Computed values

## B19 PtTi (Pmma), +3% uniaxial deformation along [001]
PBEsol+DMFT results
maximum long-time d-shell magnetic moment in the paramagnetic phase: 0.219 μB
largest unscreened (instantaneous) d-shell local moment: 1.615 μB
quasi-particle mass in units of the bare band mass: 1.202

## CoI₆Na₂Sn (R3)
PBEsol+DMFT results
remark: doubtful: the run may have ended in a false, metastable or unconverged electronic or spin state
maximum long-time d-shell magnetic moment in the paramagnetic phase: 2.966 μB
largest unscreened (instantaneous) d-shell local moment: 2.980 μB

## BaPd2Sn2 (P-1)
PBEsol+DMFT results
maximum long-time d-shell magnetic moment in the paramagnetic phase: 0.011 μB
largest unscreened (instantaneous) d-shell local moment: 0.630 μB
quasi-particle mass in units of the bare band mass: 1.006

## L12 FeNi₃ (Pm3̄m), (001) plane strained biaxially by -1.2%
PBEsol+DMFT results
maximum long-time d-shell magnetic moment in the paramagnetic phase: 2.535 μB
largest unscreened (instantaneous) d-shell local moment: 2.752 μB